DFT results

We ran DFT-PBE on Mn2HgTe3 (Imm2) (remark: not the ground state) and found that its density is 5.734 g/cm³, its mean distance to the nearest neighbour is 2.763 Å, its lattice constant a is 4.583 Å, its lattice constant b is 13.63 Å, its lattice constant c is 6.425 Å and its mean distance from the Mn site to its 4 nearest neighbours is 2.747 Å.